First-principles data

At the HSE level, Mg4HfZrTi2O12 (space group R3) (remark: doubtful: it includes the strain energy of another functional's geometry) shows an energy of mixing from Mg2ZrTiO6 and Mg2HfTiO6 in the R3 structure of 0.540 meV/atom.